* InPt4Ba in F-43m: PBEsol DOS near E_F (about ±0.2 eV) 0.308 states/eV per atom, G_Hill 46.82 GPa, Young's modulus E in the Hill approximation 127.0 GPa, elastic stiffness coefficient c11 201.0 GPa, elastic stiffness coefficient c12 119.4 GPa, elastic stiffness coefficient c44 51.32 GPa
* TiZrW2N4 in P3m1: PBEsol DOS near E_F (about ±0.2 eV) 0.448 states/eV per atom, G_Hill 145.4 GPa, Young's modulus E in the Hill approximation 379.1 GPa, elastic stiffness coefficient c11 578.6 GPa, elastic stiffness coefficient c12 205.7 GPa, elastic stiffness coefficient c13 190.0 GPa
* CuCa2O3 in Immm, +0.5% strain applied along the [001] axis: HSE06 DOS near E_F (about ±0.2 eV) 0.088 states/eV per atom, strain energy E_s 0.193 meV per atom, longitudinal stress in uniaxial tension (+) or compression (−) 0.986 GPa
* ZnZr3Hf2 in P4/mmm: rSCAN DOS near E_F (about ±0.2 eV) 1.187 states/eV per atom
* GaNi4Ta in F-43m: optB88-vdW DOS near E_F (about ±0.2 eV) 0.943 states/eV per atom
* AlInScMg in Pmmm: HSE06 DOS near E_F (about ±0.2 eV) 0.254 states/eV per atom, ⟨v_F⟩ 8.724 10⁵ m/s, G_Hill 54.09 GPa, Young's modulus E in the Hill approximation 128.6 GPa, ν_H 0.189, polycrystalline longitudinal sound velocity 5.710 km/s
* Y2ZrScP2 in Immm, +1.6% biaxial strain in the (001) plane: LDA DOS near E_F (about ±0.2 eV) 1.088 states/eV per atom, strain energy E_s 6.088 meV per atom, average in-plane stress (tensile positive) 3.057 GPa
* Nb2Ti in Fd-3m, with the lattice vectors of TiW2: BLYP DOS near E_F (about ±0.2 eV) 2.022 states/eV per atom